formula; system; method; remark; result
β-Si3N4(0001) with 6.0 × 10¹⁴ Cl/cm² and 6.0 × 10¹⁴ NH/cm²; etch step (*N)2(*NH)SiCl + H2O(g) → (*N)2(*NH)Si(OH) + HCl(g) (H2O replacing Cl), 1.50 nm² surface cell; r2SCAN+rVV10; one edge is a state of the slab's back; "highest occupied level of the slab (before the step, relative to vacuum) -6.42 eV; lowest unoccupied level of the slab (before the step, relative to vacuum) -1.85 eV; highest occupied level of the slab (after the step, with any gaseous product gone, relative to vacuum) -6.40 eV"
amorphous SiO2 terminated with free OH groups at 1.4 per nm²; etch step (*O)3Si(OH) + HCl(g) → (*O)3SiCl + H2O(g) (HCl replacing OH), scission of the 1.62 Å bond at the Si with starting Si-O bonds of 1.62, 1.64, 1.64 and 1.66 Å, in-plane cell area 1.45 nm²; r2SCAN+rVV10; "one patch of a glass that a learned potential made; one site of one small amorphous model; other bonds change too; the surface is metastable, as it has a lower form"; "highest occupied level of the slab (after the step, with any gaseous product gone, relative to vacuum) -8.02 eV; lowest unoccupied level of the slab (after the step, with any gaseous product gone, relative to vacuum) -2.21 eV; change in the cell's outward dipole (after the step, with any gaseous product gone, from the surface before the step) 0.00 e Å"
otherwise H-passivated Si(001)-(2 × 1) surface; reaction SiF4(g) → SiF3* + F* (dissociative adsorption) at the two atoms of one dimer (bare Si and bare Si), 2.36 nm² supercell; r2SCAN+rVV10; its k-points omit Γ, so the gap may be too wide; "highest occupied level of the slab (before the step, relative to vacuum) -5.15 eV; lowest unoccupied level of the slab (before the step, relative to vacuum) -3.98 eV"
Cl-substituted α-Al2O3(0001) (initially bare, 2.9 O replaced per nm², 2 Cl per replaced O); 1.37 nm² surface cell; HSE06//r2SCAN+rVV10; -; "highest occupied level of the slab (relative to vacuum) -8.71 eV; lowest unoccupied level of the slab (relative to vacuum) -3.85 eV"
Cu2O(100) model of the Cu native oxide, with 5.6 bridging OH sites per nm²; inhibitor layer of acetic acid (bound by AcOH + OH* → C2H3O2* + H2O), grafting density 0.7 molecules/nm², 1.43 nm² simulation cell; r2SCAN+rVV10; -; "highest occupied level of the slab (relative to vacuum) -4.24 eV; lowest unoccupied level of the slab (relative to vacuum) -3.09 eV"
initially clean Ge(100)-p(2×2) with buckled dimers after adsorption of 12.5 O atoms per nm²; 1.28 nm² surface cell; HSE06//r2SCAN+rVV10; "a rebuilt layer, which a real surface needn't reach; r2SCAN+rVV10 missed its lab check on level shifts"; "highest occupied level of the slab (relative to vacuum) -5.33 eV; lowest unoccupied level of the slab (relative to vacuum) -3.54 eV"
amorphous HfO2 with 6.7 OH per nm²; inhibitor layer of aniline (bound by aniline + OH* → C6H6N* + H2O), 1.19 nm² cell, 0.8 molecules per nm²; r2SCAN+rVV10; one patch of a glass that a learned potential made; "highest occupied level of the slab (relative to vacuum) -4.82 eV; lowest unoccupied level of the slab (relative to vacuum) -1.47 eV"
clean (110) surface of InP; "reaction AsH2C(CH3)3(g) → AsHC(CH3)3* + H* (dissociative adsorption; AsHC(CH3)3 goes to the In atom and H to the P atom) at two top atoms that surface each other across a trough (bare In and bare P), 1.47 nm² supercell"; r2SCAN+rVV10; its k-points omit Γ, so the gap may be too wide; "highest occupied level of the slab (before the step, relative to vacuum) -5.61 eV; lowest unoccupied level of the slab (before the step, relative to vacuum) -3.66 eV"